Computed values

triclinic Ta7Nb8PtC16 (P-1), (301) surface / r²SCAN / E_surf: 1.48 J/m²
trigonal La2GdO3 (P-3m1), (10-11) surface / r²SCAN / E_surf: 1.02 J/m²
hexagonal La9Al5S21 (P63), (10-11) surface / r²SCAN (remark: perhaps lowered by a distortion) / E_surf: 0.79 J/m²
trigonal LiBi9Si6O26 (P3), (10-10) surface / r²SCAN / E_surf: 0.76 J/m²
orthorhombic YCoSi2 (Cmcm), (101) surface, non-spin-polarized / r²SCAN / E_surf: 1.65 J/m²
cubic AcGaO3 (Pm-3m), (110) surface / r²SCAN (remark: may be polar) / E_surf: 3.57 J/m²
triclinic Fe7Al12 (P-1), (01-2) surface / r²SCAN / E_surf: 1.74 J/m²
tetragonal ReGaGe (P4/nmm), (111) surface / r²SCAN / E_surf: 2.01 J/m²
orthorhombic FeSn15Te16 (Fmm2), (010) surface / r2SCAN+rVV10 / E_surf: 0.43 J/m²
orthorhombic MgZr2O5 (Cmcm), (100) surface / r²SCAN / E_surf: 1.04 J/m²
Zr3Pd4 (R-3), (01-12) surface / r²SCAN / E_surf: 1.76 J/m²
hexagonal Hf2GeN (P63/mmc), (20-21) surface / GGA-PBEsol / E_surf: 1.78 J/m²
TaNb4C5 (Immm), (010) surface / r²SCAN / E_surf: 1.59 J/m²
BiCuOSe (P4/nmm), (100) surface / r²SCAN / E_surf: 0.49 J/m²
alpha-GeTe (R3m), (12-32) surface / r2SCAN+rVV10 / E_surf: 0.46 J/m²
La3GaTe2 (Fddd), (102) surface / r²SCAN / E_surf: 0.67 J/m²
Fe2Al3Si3 (P21/c), (100) surface, no spin / r²SCAN / E_surf: 1.61 J/m²
beta-sodium aluminum dioxide, (110) surface / r2SCAN+rVV10 / E_surf: 1.49 J/m²
Ti7GeO16 (Pc), (110) surface / r²SCAN / E_surf: 1.14 J/m²
cubic Fe7Rh (Im-3m), (111) surface / r²SCAN / E_surf: 2.66 J/m²
triclinic Ag4Hg3Sn2Se9 (P1), (011) surface / r2SCAN+rVV10 (remark: perhaps lowered by a distortion) / E_surf: 0.37 J/m²
tetragonal V2RhIr5 (P4/mmm), (113) surface / r²SCAN / E_surf: 3.00 J/m²
rhombohedral HgZnS2 (R3m), (11-20) surface / r²SCAN / E_surf: 0.29 J/m²
tetragonal PbLa5Te4 (I4/m), (100) surface / r2SCAN+rVV10 / E_surf: 0.79 J/m²
orthorhombic PbMg11Zn24O36 (Fmm2), (110) surface / r²SCAN (remark: may be polar) / E_surf: 2.01 J/m²
monoclinic AgCdInSe3 (Cc), (110) surface / r2SCAN+rVV10 / E_surf: 0.48 J/m²
monoclinic ScHfN2 (C2/m), (101) surface / r²SCAN / E_surf: 1.63 J/m²
hexagonal PrPdIn (P-62m), (11-20) surface / r²SCAN / E_surf: 1.13 J/m²
ScMnGe (P-62m), (20-21) surface / r²SCAN / E_surf: 1.49 J/m²
orthorhombic perchlorate of potash, (110) surface / r²SCAN / E_surf: 0.19 J/m²
Ti3Si2 (P4/mbm), (211) surface / r²SCAN / E_surf: 2.12 J/m²
rhombohedral PaSc3Ru3 (R3m), (31-42) surface / r²SCAN / E_surf: 1.69 J/m²